DFT results

When CaIn2Bi2 (space group P63/mmc) is calculated with r²SCAN+rVV10, the shear modulus G is 20.3 GPa, the modulus of elasticity in tension is 51.7 GPa, the Poisson's ratio σ is 0.28, the theoretical density is 6.77 g/cm^3, the modulus of hydrostatic compression is 38.4 GPa and the elastic anisotropy (universal index) is 0.03.